Calculated properties

Crystal	Symmetry	Method	Remark	Result
AlGa4As5	Imm2	r2SCAN meta-GGA	-	frequency of the lowest Γ-point optical mode (negative values denote imaginary frequencies) 66.67 cm^-1; directionally averaged lattice thermal conductivity κL at 300 K 31.96 W/mK; mean phonon thermal conductivity κph at 300 K, excluding phonon-isotope scattering 32.49 W/mK
SnTlAlHgBr4	Cm	DFT (PBEsol)	without LO-TO splitting	highest-frequency Γ mode without LO–TO splitting 188 cm^-1
Al3AuNi4	P4/mmm	r2SCAN meta-GGA	-	ρab (phonon-limited, 300 K) 7.228 uOhm cm; c-axis electron-phonon resistivity at 300 K 9.794 uOhm cm; λe-ph 0.252; electronic mean free path at T = 300 K 13.30 nm
Cu2Mg2Ba	I4/mmm	PET-OMat-S (machine-learned potential)	-	mean atomic volume 23.8 Å³ per atom
SiGe3	Cmcm	PET-MAD-S 1.6 (machine-learned potential)	-	ΔHf 0.00 eV atom⁻¹
Hf2OSe	R3m	DFT (PBEsol)	without LO-TO splitting	highest-frequency Γ mode without LO–TO splitting 355 cm^-1
CaSrBa2C4O12	Pm	DFT (PBEsol)	-	static dielectric constant ε0 10.1
Mo2VSiC4	P3m1	SevenNet-l3i5 (machine-learned potential)	doubtful: it relaxed to a cell whose proportions differ from the given one's by over 8%	mean atomic volume 11.9 Å³ per atom
Mg2AuHf	F-43m	HSE06 hybrid DFT	-	frequency of the lowest Γ-point optical mode (negative values denote imaginary frequencies) 88.45 cm^-1
HfPd2Zn	P63/mmc	DFT (PBEsol)	-	frequency of the lowest Γ-point optical mode (negative values denote imaginary frequencies) 71.62 cm^-1; ρab (phonon-limited, 300 K) 17.52 uOhm cm; c-axis electron-phonon resistivity at 300 K 19.48 uOhm cm; λe-ph 0.344; electronic mean free path at T = 300 K 7.386 nm
CoIrRuTa	Pmmm	r2SCAN meta-GGA	-	ΔHf -0.36 eV atom⁻¹
BeCs2O2	I4/mmm	MACE-MPA-0 (machine-learned potential)	-	mean atomic volume 25.8 Å³ per atom